the aqueous cleavage of the Si-O bond of Si(OH)F2-OSiH3 (a cluster model of SiO2) by HO2⁻ (keeping its O-O bond), 3 further explicit waters, etchant at 1 mol/L, associative path; PBE0-D3(BJ)/SMD//B3LYP-D4 (remark: this method missed its lab check); Gibbs free energy of the reactant complex relative to the separated reactants at 25 °C -39.0 kJ mol⁻¹; Gibbs free energy of the first transition state (Si-O bond formation) relative to the separated reactants at 25 °C 15.3 kJ mol⁻¹; G$_{rel}$ of the 1st intermediate (adduct, T = 25 °C, referenced to separated reactants) -30.1 kJ mol⁻¹; Gibbs energy at 25 °C of the second transition state, where the silicon–oxygen bond forms, referenced to infinitely separated reactants 5.0 kJ mol⁻¹; free energy of intermediate 2 (an adduct) with respect to the isolated reactants at 25 °C 3.0 kJ mol⁻¹; ΔG(TS3, 2 H transfers) vs. separated reactants at 25 °C 37.2 kJ mol⁻¹
aqueous cleavage of the Si-O bond of Si(OH)2(O⁻)-OSiH3 (a cluster model of SiO2 in an alkali) by water, 3 further explicit waters, in pure water, associative path; ωB97M-V/SMD//B3LYP-D4 (remark: this method missed its lab check); Gibbs free energy of the reactant complex relative to the separated reactants at 25 °C -16.3 kJ mol⁻¹; Gibbs free energy of the first transition state (Si-O bond formation) relative to the separated reactants at 25 °C 35.7 kJ mol⁻¹; relative Gibbs energy of the intermediate adduct (25 °C, separated reactants taken as zero) 6.2 kJ mol⁻¹; Gibbs free energy of TS2 (Si–O bond cleavage) relative to the separated reactants at 25 °C 27.6 kJ mol⁻¹; ΔG(separated reactants → product complex) at 25 °C -13.2 kJ mol⁻¹
HCl attack on a GeH$_{2}$(OH)-TeGeH$_{3}$ cluster representing GeTe with Ge–Te bond rupture in aqueous medium, 3 further explicit waters, etchant at 1 mol/L, its parts already together, direct path with no adduct; LC-ωPBE-D3(BJ)/SMD//B3LYP-D4 (remark: this method missed its lab check); Gibbs free energy of the reactant complex relative to the separated reactants at 25 °C 11.0 kJ mol⁻¹; Gibbs energy at 25 °C of the activated complex (forming Ge···Cl, breaking Ge···Te) minus that of the isolated reactants 57.5 kJ mol⁻¹; ΔG(separated reactants → product complex) at 25 °C 31.4 kJ mol⁻¹
the aqueous cleavage of the Si-O bond of Si(OSiH3)3-OH (a cluster model of SiO2) by HF with acetic acid, 3 further explicit waters, etchant at 1 mol/L, its parts already together, associative path; ωB97M-V/C-PCM//B3LYP-D4 (remark: this method missed its lab check); Gibbs free energy of the reactant complex relative to the separated reactants at 25 °C 32.6 kJ mol⁻¹; Gibbs free energy of the first transition state (Si-F bond formation and H transfer) relative to the separated reactants at 25 °C 62.5 kJ mol⁻¹; G$_{rel}$ of the 1st intermediate (adduct, T = 25 °C, referenced to separated reactants) 51.2 kJ mol⁻¹; free energy of intermediate 2 (an adduct) with respect to the isolated reactants at 25 °C 33.1 kJ mol⁻¹; TS3 free energy vs. free reactants (Si-O bond rupture, 25 °C) 37.7 kJ mol⁻¹; ΔG(separated reactants → product complex) at 25 °C 11.4 kJ mol⁻¹